DFT results

Formula & System & Functional & Ground-state q$_{Bader}$(Hf) [e] & Bader charge on Hf in the core-hole state, including the charge of the hole [e] & Difference between the highest and lowest initial-state Hf 4f7/2 shifts of like atoms [eV] \\
\hline
hydroxylated m-HfO$_{2}$(-111) termination (per nm²: 2.3 terminal OH, 2.3 μ-OH, 2.3 H$_{2}$O) & surface Hf atom (bonded to 7 O; 2.6 Å below the surface's top heavy atom; one of 9 alike) & r2SCAN on r2SCAN+rVV10 geometries & 2.64 & 2.79 & 0.20 \\